reduced-density amorphous InGaZnO4 (ρ = 5.24 g cm⁻³), O atom (bonded to 2 In and 2 Zn; 1.77 Å from the defect) at interstitial H (charge +1; as a hydroxyl; nearest metals Zn at 2.4 Å, Zn at 2.4 Å, In at 2.7 Å, In at 2.7 Å and In at 2.7 Å) | r2SCAN (remark: such values missed their lab check; a learned potential made the glass; the sign means little, as η is near 1) | ¹⁷O quadrupolar coupling constant C_Q: 1.50 MHz | η (EFG): 0.96
amorphous InGaO_x (In/Ga = 3/1), O atom (bonded to 2 In and 1 Ga at 1.80 to 2.34 Å), defect-free, melt-quenched sample 3 | LAK on r²SCAN geometries (remark: such values missed their lab check; a learned potential made the glass) | ¹⁷O quadrupolar coupling constant C_Q: 5.54 MHz